Formula	Case	Theory	Remark	Isotropic on-site force constant of Cu [eV/Å²]
zinc blende BP	substitutional Cu on the B site, in the q = -2 charge state	HSE06	from a small supercell, whose images affect the defect strongly	15.9